Simulation summary

amorphous InGaZnO4 of low density (5.53 g/cm³), mean spectrum of 8 random O atoms, defect-free, quenched sample 3, 1 eV broadening, energy scale calibrated to ZnO's measured peak by r²SCAN with half a core hole (remark: such values missed their lab check; a learned potential made the glass) => O K-edge XANES onset energy at σ = 0.25 Mb 531.97 eV, O K-edge XAS intensity-weighted average energy (IWAE, 528–548 eV) 538.83 eV, position of the 1st of 2 absorption peaks at the O K edge 535.3 eV, O K-edge XAS peak position (peak 2 of 2) 538.6 eV